First-principles data

Compound & Symmetry & Case & Method & Lowest optical-branch frequency at the BZ center (negative for an imaginary mode) [1/cm] \\
\hline
AlCo$_2$Si$_2$ & No. 164 & +1.5% biaxial strain in the (10-10) plane & DFT-HSE06 & 219.3 \\
InGaPAs & P3m1 & - & DFT-PBEsol & 51.64 \\